Crystal & Symmetry & System & Functional & Remark & Result & measured \\
\hline
Ti₃HfCN₃ & Pm3̄m & - & r2SCAN & - & magnetic moment 0.0 μB per atom & - \\
ZnPr & P6₃/mmc & (112̄0) face & r2SCAN+rVV10 & - & γ_surf 1.2 J m-2 & - \\
Zn₁₆Cd₁₆Se₃₁S & Imm2 & - & HSEsol & - & E_form -0.8 eV per atom & - \\
HfGeO4 & I41/amd & - & a fit to the RPA's screening (on r2SCAN's bands) & - & reciprocal screening length 1.46 Å⁻¹ & - \\
AgCu3In4Te8 & P1 & interstitial F & the study of a defect (r2SCAN+rVV10, against HSE06's band edges) & - & defect formation energy E_f (EF at midgap, most favorable chemical potentials) 0.50 eV; ΔEf of the interstitial (EF at mid-gap, μ of the pure element) -2.88 eV & - \\
Al₂MgSiN₄ & Pmn2₁ & substitutional Mn on the Mg site (Mn(Mg)) & r2SCAN, against HSE06's band edges & - & donor level below the CBM 4.00 eV; acceptor level above the VBM 5.52 eV; deepest defect transition level, from the nearer of the VBM and CBM 1.65 eV & - \\
ZrSi26C27 & F-43m & (110) surface & r2SCAN & - & ionization energy 5.6 eV & - \\
Ti3P-type Nb₃Si & - & N at an interstitial site (Nᵢ) & r2SCAN & - & E_bind (single N interstitial) 1.33 eV; relaxation volume of one N interstitial 4.6 Å³; change in total magnetic moment of the cell on adding one N atom 0.00 μB & - \\
BiScCa & I4/mmm & - & revTPSS & - & average volume per atom 29 Å³ per atom & - \\
LiNbO3-type MgTiO3 & R3c & - & HSE06 & - & theoretical smallest valence-to-conduction band separation at the same k-point 5.31 eV & MgTiO3 (geikielite, R-3): band gap = 3.7 eV \\
RbPaO3 & Pm-3m & ion: Cu, by: interstitial, directions: 1 & a search for hops corrected in HSE06 (with a learned potential, which alone relaxed some or all structures) & - & HSE06 migration barrier of interstitial Cu along the lowest-energy path 1.48 eV & - \\
BaAs₂ & Pc & - & HSE06 with spin-orbit coupling & - & difference between the direct and fundamental band gaps (HSE06+SOC) 0.03 eV; spin–orbit lowering of the HSE06 gap Eg 0.01 eV & - \\
Mg3ZnTe4 & Pmm2 & (122) surface & r2SCAN+rVV10 & - & γ_surf 0.5 J m-2 & - \\
Ho₂SiI₂ & R3̄m & - & HSE06 & 4f levels left out & theoretical band gap 0.4 eV & - \\
Ba4AuSn11O16 & P1 & - & r2SCAN & - & average volume per atom 20 Å³ per atom & - \\
CuMg₂ & Fddd & - & r2SCAN & - & ρ_calc 3.52 g/cm3; ΔE vs. competing phases -34 meV/atom; E_coh per atom 2.54 eV per atom; density of states at the Fermi level 0.28 per eV per atom & - \\